Calculated properties

cubic Laves phase ZrW2 (110)/SiC (110) (F-43m)
functional: r²SCAN+rVV10
shortest interfacial contact distance: 2.06 angstrom
dipole potential step across the interface: -0.55 eV